{"compound": "Mo-site Nb next to a S-site Cl in an unsupported 2H-MoS₂ monolayer", "method": "hybrid DFT (HSE06)", "remark": "not checked against measurements", "pair binding energy (positive if bound) for neutral defects [eV]": 1.89}
{"compound": "C_Se–V_Se complex with both defects in the same Se plane of free-standing monolayer 2H-MoSe₂", "method": "r2SCAN+rVV10", "remark": "not checked against measurements", "pair binding energy (positive if bound) for neutral defects [eV]": -0.02}